First-principles data

According to r2SCAN + T-matrix, Sn_Si in diamond cubic Si (neutral) (remark: not checked against measurements) has a resonant phonon-scattering frequency of 2.6 THz.
According to PBE0-D4//rev-vdW-DF2, gaseous Cu3(C5HF6N2)3 in the saturated vapor over solid Cu3(C5HF6N2)3 (C5HF6N2 has SMILES FC(F)(F)c1cc(C(F)(F)F)[n-]n1) (molecular crystal, space group P-1, 2 formula units per primitive cell) (remark: the same calculation in rev-vdW-DF2 missed its lab check on differences between like compounds; melting and decomposition are ignored; this method overstates metal-organics' vapor pressures, on average over tenfold; a very soft mode may overstate the entropy and pressure) has a mole fraction (at the temperature where the vapor pressure is 1 Torr) of 1.
At the B3LYP-D4/C-PCM level, the third intermediate in the aqueous cleavage of the Si-N bond of Si(NH2)3-N(CH3)SiH3 (a cluster model of SiCN) by acid hydrolysis with H3O⁺ (3 further explicit waters, etchant at 1 mol/L, associative path; at this point: adduct) shows a Si-N distance (bond to the leaving group) of 1.741 Å, a Si-O distance (new bond) of 1.654 Å and an angle between the new bond and the bond to the leaving group of 116 degrees.
According to rev-vdW-DF2//r2SCAN+rVV10, the reaction AcOH → OAc* + H* (by O-H scission; AcOH = acetic acid) on amorphous WO3, OH coverage 4.1 nm⁻² (native WOx model) (1.46 nm² cell) (remark: not checked against measurements; one patch of a glass that a learned potential made) has a reaction energy (from the separated reactants to the adsorbed products) of -0.74 eV.